Calculated properties

1. am-InGaZnO4, O atom (bonded to 1 In and 3 Zn; 3.37 Å from the defect) at an O vacancy (charge 0; the missing O was bonded to 1 In, 1 Ga and 2 Zn; nearest metals Ga at 1.5 Å, Zn at 1.7 Å, In at 2.3 Å, Zn at 2.6 Å and Zn at 3.3 Å): r²SCAN (remark: such values missed their lab check; a learned potential made the glass; the sign means little, as η is near 1) quadrupole coupling C_Q of ¹⁷O -1.81 MHz, field-gradient asymmetry η 0.95